Calculations on tetragonal LaGaN2 (I-42d, #122) with r2SCAN, of the electrons alone, at long wavelengths yield a birefringence Δn of 0.259 and a n of 2.727.
With r2SCAN+U, of the electrons alone, at long wavelengths, we obtain for rhombohedral UWO6 (R-3, #148) a birefringence Δn of 0.050 and a n of 2.531.
With r2SCAN, of the electrons alone, at long wavelengths, we obtain for rhombohedral BeGa2O4 (R-3, #148) a birefringence Δn of 0.025 and a n of 1.770.
Calculations on FeScF5 (C2/c) with HSE06, on the structure from r2SCAN+U, of the electrons alone, at long wavelengths yield a birefringence Δn of 0.021 and a n of 1.504.
Calculations on orthorhombic Mg3Al2Si6O18 (Cccm, #66) with r2SCAN, of the electrons alone, at long wavelengths yield a birefringence Δn of 0.009 and a n of 1.528.
With HSEsol, of the electrons alone, at long wavelengths, we obtain for HgZnSi2As4 (I-4) a birefringence Δn of 0.024 and a n of 3.433.
Calculations on tetragonal WO3 (P4/ncc, #130) with r2SCAN+U, of the electrons alone, at long wavelengths yield a birefringence Δn of 0.410 and a n of 2.367. In experiments on WO3 (P21/c), the size of the birefringence is 0.42 (single crystal, 298 K, maximum birefringence, modified Chaulnes method) and the refractive index is 2.3.
With r2SCAN, of the electrons alone, at long wavelengths, we obtain for tetragonal NaInTe2 (I4/mcm, #140) a birefringence Δn of 0.489 and a n of 2.862.
With HSE06+D3, of the electrons alone, at long wavelengths, we obtain for cubic RuSi (F-43m, #216) a birefringence Δn of 0.000 and a n of 6.249.
Calculations on monoclinic MgGa4Al7Nb3O24 (Cm, #8) with r2SCAN, of the electrons alone, at long wavelengths yield a birefringence Δn of 0.432 and a n of 2.004.
With r2SCAN, of the electrons alone, at long wavelengths, we obtain for Si11As6H6F4 (P3) a birefringence Δn of 0.343 and a n of 2.416.
Calculations on monoclinic TaNbO5 (Cc, #9) with r2SCANh, of the electrons alone, at long wavelengths yield a birefringence Δn of 0.212 and a n of 2.251.
Calculations on rhombohedral InNbO3 (R3m, #160) with r2SCAN, of the electrons alone, at long wavelengths yield a birefringence Δn of 0.219 and a n of 2.729.
With r2SCAN, of the electrons alone, at long wavelengths, we obtain for trigonal BaRe2O8 (P31m, #157) a birefringence Δn of 0.005 and a n of 1.750.
Calculations on chalcopyrite BeSiP2 with r2SCAN, of the electrons alone, at long wavelengths yield a birefringence Δn of 0.018 and a n of 2.946.
With r2SCANh, of the electrons alone, at long wavelengths, we obtain for triclinic CdGa18P18S (P1, #1) a birefringence Δn of 0.008 and a n of 2.959.